Simulation summary

LDA gives an ultrathin sheet of SnPtS4 (C2/m) (N = 4 layers) (remark: doubtful) a harmonic mean of the directional hole effective masses of 1.305 m₀.
PET-MAD-S 1.6 (machine-learned potential) predicts that the Te(Se)⁰ defect in TlBiSeTe (R3m) (28-atom supercell, elemental reference states) has an energy of formation of 0.33 eV.
r2SCAN predicts that a neutral Sb-on-Te antisite in LiSbTe2 (P-3m1) (36-atom cell, from the pure elements) (remark: doubtful: it includes the strain energy of another functional's geometry) has an energy of formation of 0.92 eV.
PBE gives a (010)-oriented In2AlPSb2 surface (Imm2) (film thickness 4.4 Å) a calculated energy band gap of 0.60 eV.